Computed values

A neutral Si vacancy in GeSiO4 in C2221 (24-atom cell) was studied in DFT-PBE, where its mean outward displacement of first-shell atoms from the defect site equals -0.242 Å and its maximum change in position of a host atom equals 0.542 Å.
The neutral Pb vacancy in Ag5Pb2O6 (silver lead oxide) in No. 162 (26 atoms per supercell) was studied in DFT-r2SCAN, where its mean outward displacement of first-shell atoms from the defect site equals 0.341 Å and its maximum change in position of a host atom equals 0.353 Å.
Within PBE+D3(BJ), a neutral O vacancy (site 4 of 6) in alpha-Bi2SeO5 in Aem2 (32-atom cell) is found to have a mean outward displacement of first-shell atoms from the defect site of -0.168 Å and a maximum change in position of a host atom of 0.458 Å.
Within DFT-PBEsol, the neutral Sn vacancy in SrSnO3 (strontium tin oxide) in No. 74 (30 atoms per supercell) is found to have a mean outward displacement of first-shell atoms from the defect site of 0.064 Å and a maximum change in position of a host atom of 0.293 Å.
The neutral Si vacancy (site 6 of 7) in CSi7 in No. 1 (biaxially strained by -0.75% in the (001) plane (ordered-cell indices), supercell of 32 atoms) was studied in DFT-PBEsol, where its mean outward displacement of first-shell atoms from the defect site equals 0.108 Å and its maximum change in position of a host atom equals 0.577 Å.
The neutral Si vacancy (site 2 of 2) in SnSi2Ge3 in No. 156 (24 atoms per supercell) was studied in DFT-r2SCAN, where its mean outward displacement of first-shell atoms from the defect site equals -0.106 Å and its maximum change in position of a host atom equals 0.344 Å.
Within DFT-PBE, the neutral Se vacancy in Pb2SSe in No. 166 (28 atoms per supercell) is found to have a mean outward displacement of first-shell atoms from the defect site of -0.074 Å and a maximum change in position of a host atom of 0.080 Å.
The neutral Hf vacancy in FeB-type HfSi in No. 62 (32 atoms per supercell) was studied in DFT-r2SCAN, where its mean outward displacement of first-shell atoms from the defect site equals -0.070 Å and its maximum change in position of a host atom equals 0.103 Å.
Within DFT-PBEsol, a neutral Zn-on-Zr antisite in ZrZn2Ga in P4/mmm (32-atom cell) is found to have a mean outward displacement of first-shell atoms from the defect site of -0.044 Å and a maximum change in position of a host atom of 0.059 Å.
A neutral Ti vacancy in WTiC2 in R-3m (28-atom cell) was studied in DFT-PBE, where its mean outward displacement of first-shell atoms from the defect site equals 0.029 Å and its maximum change in position of a host atom equals 0.141 Å.
The neutral Ru vacancy (site 4 of 5) in Ru-Pt compound Ru5Pt3 in No. 25 (32 atoms per supercell) was studied in DFT-PBE, where its mean outward displacement of first-shell atoms from the defect site equals -0.011 Å and its maximum change in position of a host atom equals 0.077 Å.
A neutral P vacancy in MgGeP2 in I-42d (32-atom cell) was studied in DFT-PBE, where its mean outward displacement of first-shell atoms from the defect site equals -0.048 Å and its maximum change in position of a host atom equals 0.238 Å.
The neutral S vacancy (next to 6 Pb) in Pb2SnS3 (lead tin sulfide) in No. 164 (24 atoms per supercell) was studied in DFT-PBEsol, where its mean outward displacement of first-shell atoms from the defect site equals -0.071 Å and its maximum change in position of a host atom equals 0.113 Å.
The neutral Se vacancy (site 2 of 3) in W4S5Se3 in No. 8 (24 atoms per supercell) was studied in r²SCAN+D3(BJ), where its mean outward displacement of first-shell atoms from the defect site equals -0.069 Å and its maximum change in position of a host atom equals 0.086 Å.
Within DFT-r2SCAN, a neutral Si vacancy (next to 3 Mo, 5 Si and 2 W) in W2MoSi6 in C2/m (27-atom cell) is found to have a mean outward displacement of first-shell atoms from the defect site of -0.014 Å and a maximum change in position of a host atom of 0.103 Å.
Within DFT-PBEsol, a neutral As-on-Al antisite defect in AlIn3AsSb3 in No. 160 (32 atoms per supercell) is found to have a mean outward displacement of first-shell atoms from the defect site of 0.053 Å and a maximum change in position of a host atom of 0.394 Å.
A neutral S-on-W antisite defect (site 3 of 3) in W3NbS7Se in No. 156 (36 atoms per supercell) was studied in r²SCAN+D3(BJ), where its mean outward displacement of first-shell atoms from the defect site equals 0.066 Å and its maximum change in position of a host atom equals 0.114 Å.
A neutral Se-on-S antisite defect in Sb2SSeI2 in No. 11 (24 atoms per supercell) was studied in PBE+D3(BJ), where its mean outward displacement of first-shell atoms from the defect site equals 0.042 Å and its maximum change in position of a host atom equals 0.063 Å.
Within DFT-PBE, a neutral B vacancy (site 1 of 2) in ScVB4 in Pmmm (24-atom cell) is found to have a mean outward displacement of first-shell atoms from the defect site of 0.021 Å and a maximum change in position of a host atom of 0.065 Å.
A neutral In-on-Al antisite in InAlSb2 in P-4m2 (32-atom cell) was studied in DFT-PBEsol, where its mean outward displacement of first-shell atoms from the defect site equals 0.121 Å and its maximum change in position of a host atom equals 0.121 Å.
A neutral Ga vacancy in AuGaAl in R-3m (24-atom cell) was studied in DFT-PBEsol, where its mean outward displacement of first-shell atoms from the defect site equals 0.019 Å and its maximum change in position of a host atom equals 0.073 Å.
A neutral O vacancy (site 1 of 3) in Hf3TiO8 in C222 (36-atom cell) was studied in DFT-PBE, where its mean outward displacement of first-shell atoms from the defect site equals -0.016 Å and its maximum change in position of a host atom equals 0.110 Å.
The neutral Si vacancy in NbSiC2 in No. 186 (32 atoms per supercell) was studied in DFT-PBEsol, where its mean outward displacement of first-shell atoms from the defect site equals 0.184 Å and its maximum change in position of a host atom equals 0.222 Å.
A neutral Nb-on-Ta antisite defect (site 3 of 5) in Ta5NbN6 (tantalum niobium nitride) in No. 6 (24 atoms per supercell) was studied in DFT-r2SCAN, where its mean outward displacement of first-shell atoms from the defect site equals 0.013 Å and its maximum change in position of a host atom equals 0.016 Å.
Within DFT-r2SCAN, the neutral Sn vacancy (site 1 of 3) in Au-Cu-Sn compound Au5CuSn6 in No. 164 (36 atoms per supercell) is found to have a mean outward displacement of first-shell atoms from the defect site of -0.014 Å and a maximum change in position of a host atom of 0.096 Å.
The neutral Mn vacancy in MnCoSb6 (manganese cobalt antimonide) in No. 12 (32 atoms per supercell) was studied in DFT-PBEsol, where its mean outward displacement of first-shell atoms from the defect site equals -0.056 Å and its maximum change in position of a host atom equals 0.068 Å.
Within DFT-r2SCAN, a neutral N-on-C antisite defect in ZrTi2CN2 in No. 107 (30 atoms per supercell) is found to have a mean outward displacement of first-shell atoms from the defect site of 0.013 Å and a maximum change in position of a host atom of 0.032 Å.
The neutral Pd vacancy in C15 Laves phase Pd2Ba in No. 227 (24 atoms per supercell) was studied in DFT-r2SCAN, where its mean outward displacement of first-shell atoms from the defect site equals 0.036 Å and its maximum change in position of a host atom equals 0.057 Å.
The neutral S vacancy in Hf3As2S3 in No. 189 (24 atoms per supercell) was studied in DFT-PBE, where its mean outward displacement of first-shell atoms from the defect site equals 0.127 Å and its maximum change in position of a host atom equals 0.186 Å.
The neutral C vacancy in TaVC (tantalum vanadium carbide) in No. 156 (27 atoms per supercell) was studied in DFT-PBE, where its mean outward displacement of first-shell atoms from the defect site equals 0.066 Å and its maximum change in position of a host atom equals 0.104 Å.
Within DFT-PBEsol, a neutral Ga vacancy (site 2 of 2) in Ga2AlInO6 in R3 (40-atom cell) is found to have a mean outward displacement of first-shell atoms from the defect site of 0.175 Å and a maximum change in position of a host atom of 0.249 Å.
Within DFT-PBEsol, a neutral S-on-Se antisite defect (site 1 of 2) in Cd2SeS in No. 115 (24 atoms per supercell) is found to have a mean outward displacement of first-shell atoms from the defect site of -0.084 Å and a maximum change in position of a host atom of 0.090 Å.